DFT results

HSE gives the PbAl2O4 (010) surface (Ama2, #40) (terminated by half a layer of O over Pb, from the bulk band edges) a CBM depth below vacuum of 2.06 eV. r²SCAN+U gives the Ni9O10 (1-11) surface (P-1, #2) (terminated by O over Ni, O, Ni, O and Ni, from the bulk band edges) a CBM depth below vacuum of 5.15 eV.